DFT results

compound & space group & functional & cell volume per atom [Å³ per atom] \\
\hline
trigonal NbTaCa4O9 & P3c1, No. 158 & r2SCAN & 14 \\